At the HSE06+D3(BJ) level, C2N2O6S2 (space group C2/c) (remark: doubtful) shows an effective mass of electrons of 5.10 m₀. According to HSE06+D3, NbSeSH (space group R3m) (-4.5% uniaxial strain along [11-20], other dimensions held) (remark: doubtful) has an effective mass of electrons of 0.57 m₀. According to r2SCAN+D3(BJ), SSb8Se5Te6 (space group Cm) ([100] axis strained by +3%, remaining dimensions unchanged) (remark: doubtful: the result may have an error that comes from the set-up or the analysis) has an effective mass of electrons of 0.18 m₀. According to DFT-r2SCAN, MgCd2Zn2O5 (space group C2221) has an effective mass of electrons of 0.19 m₀. According to r2SCAN+rVV10, C10H10O2S2 (space group C2/c) (+1.5% biaxial strain in the (010) plane, other dimensions held) has an effective mass of electrons of 2.38 m₀. At the DFT-HSE06 level, AuIrS4 (space group P2/m) (+1.5% (001) biaxial strain) shows an effective mass of electrons of 0.50 m₀. According to DFT-r2SCAN, rocksaline MgN2W has an effective mass of electrons of 0.48 m₀. According to DFT-PBEsol, zinc metatitanate (space group I4/mcm) has an effective mass of electrons of 0.30 m₀. According to r2SCAN+rVV10, InO7Pb2Y (space group Imma) has an effective mass of electrons of 0.20 m₀. According to DFT-PBEsol, Ba2YLuAu2Te6 (space group C2/m) has an effective mass of electrons of 0.58 m₀. According to DFT-r2SCAN, O4Rb3Tc (space group I-42m) ([100] axis strained uniaxially by -2%) has an effective mass of electrons of 1.63 m₀. At the DFT-PBEsol level, O8Sr3Ta2 (space group R-3m) ([1-100] axis strained uniaxially by +2%) (remark: doubtful: the cells may differ in a second way, such as a distortion that only some of them made, so their differences needn't come from the stated change) shows an effective mass of electrons of 0.43 m₀.